Simulation summary

## CuSn4 (space group Ccce)
PBE results
E_form: 0.03 eV/atom